r²SCAN run on Nb2NiAl3 (space group P63/mmc), +2.4% biaxial strain in the (10-10) plane, other dimensions held finished: density of states within about 0.4 eV of the Fermi level = 0.493 states/eV per atom, energy relative to the unstrained cell = 20.60 meV/atom, mean in-plane stress, positive in tension = 9.089 GPa